Simulation summary

Within collision-limit rate theory on PBE0-D3(BJ)//ωB97X-D3(BJ), the gas-phase ligand-exchange reaction Hf(CH3)2I2 + Al(CH3)3 → Hf(CH3)3I + Al(CH3)2I (remark: not checked against measurements; no saddle was found, and the real rate may be far lower) is found to have a log10 rate constant (upper bound, cm3 molecule-1 s-1, 100 °C, high-P limit) of -12.8, a log10 rate constant (upper bound, cm3 molecule-1 s-1, 200 °C, high-P limit) of -11.9, a log10 rate constant (upper bound, cm3 molecule-1 s-1, 300 °C, high-P limit) of -11.3 and a log10 rate constant (upper bound, cm3 molecule-1 s-1, 400 °C, high-P limit) of -10.9.
Co(iPr-amd)2 adsorbed on Si-terminated CoSi2(111) precovered with 0.7 iPr-amd per nm² (1.49 nm² cell, iPr-amd: N,N'-diisopropylacetamidinate) was studied in optB88-vdW//rev-vdW-DF2 (remark: the same calculation in rev-vdW-DF2 missed its lab check on clean surfaces; it binds differently on the clean surface), where its E_ads − E_ads(clean surface), positive if weaker equals 0.90 eV.
Within PBE0-D3(BJ) on r²SCAN+rVV10 geometries, the reaction W-O + H2 → W-H + H-O of one molecule with one W-O bond in amorphous-phase WO3 (site-averaged over 3 representative bonds) (remark: barely checked against measurements; a learned potential made the glass; its cells are open ones, with large voids; probably about 0.2 eV too low, to judge by coupled cluster on molecules; the search is unsure in glasses with a metal; reducing the cations instead may be far more favourable; at some sites the attacked bond doesn't fully break) is found to have a transition state energy E_TS (referenced to the free gas and pristine glass) of 1.74 eV.
Within r²SCAN, an In atom (bonded to 6 O; to 5 O without the defect; 2.48 Å from the defect) at interstitial H (charge -1; as a hydroxyl; nearest metals Ga at 2.4 Å, In at 2.5 Å, In at 2.6 Å, Ga at 2.9 Å and In at 3.1 Å) in amorphous In-Ga-Zn oxide (In:Ga:Zn = 3:1:1) (remark: not checked against measurements; a learned potential made the glass; it may ionize in a larger cell; metals trap two of the electrons, and in HSE06 such forms are almost never as stable as charge +1; includes a lasting rearrangement of the glass; without the cell's charged background, about 0.2 eV higher per unit of positive charge; with the core hole its sign may differ) is found to have a ΔE_B(In 1s, initial state) with respect to the pristine-film In average of -0.05 eV and an initial-state ΔBE(In 1s) vs. the same atom without the defect of -0.50 eV.
The etch step (*Si)(*SiH)2Si• + CF3I(g) → (*Si)(*SiH)2SiI + CF3(g) (the dangling bond taking I from CF3I) on Si(110), with one H on each top Si atom (1.25 nm² cell) was studied in transition-state theory on rev-vdW-DF2//r²SCAN+rVV10 (remark: r2SCAN+rVV10 missed its lab check on barriers; a barrierless path may exist; semilocal DFT tends to lower or remove radicals' barriers; the saddle may be that of another motion), where its log base 10 of the number of barrier crossings per second per open site from the gas at 25 °C and 1 Torr equals 4.5, its log base 10 of the number of barrier crossings per second per open site from the gas at 250 °C and 1 Torr equals 3.0 and its log base 10 of the number of barrier crossings per second per open site from the gas at 600 °C and 1 Torr equals 2.5.
SiH3(NiPr2) adsorbed on bare wurtzite ZnO(10-10) (coverage 0.75 per nm², intact) was studied in rev-vdW-DF2//r²SCAN+rVV10 (remark: not checked against measurements; at best metastable, as a reacted form is lower in r2SCAN+rVV10), where its E_ad (negative values indicate attraction to the surface) equals -1.18 eV.
Within RPBE on r²SCAN geometries, one impact of a neutral 25 eV Ar atom on silanol-bearing (4.9 single SiOH per nm²) α-cristobalite SiO2(101) given 2.5 HCl per nm² (incident along the normal, on a line that passes 1.64 Å from O 0.3 Å below the top and 1.97 Å from H at the top, slab at 0 K, at the moment of the greatest force on the projectile) (remark: not checked against measurements; one trajectory, not a mean) is found to have a relative potential energy (reference: substrate at rest, projectile far from the surface) of 14.22 eV.
Within spin-polarized r²SCAN+rVV10 on geometries relaxed without spin, a wurtzite-phase GaN(0001) capacitor with VO2-terminated SrVO3(001) top and bottom electrodes shorted together (single-domain ferroelectric 8 cation planes thick, misfit taken up by straining cubic perovskite SrVO3, abrupt interfaces) (remark: the same calculation in HSE06 missed its lab check; an electrode reconstructed; sensitive to spin; a band edge is near the Fermi level in r2SCAN+rVV10, so carriers may spill into the film; in GaN, electron barriers came out too high and hole barriers too low) is found to have an n-type Schottky barrier with polarisation pointing away from the interface of 1.72 eV, an n-type Schottky barrier with polarisation pointing towards the interface of -0.27 eV, a hole barrier height for polarization directed away from the interface of 0.61 eV and a Schottky barrier for holes Φ_Bp (P toward the contact) of 2.61 eV.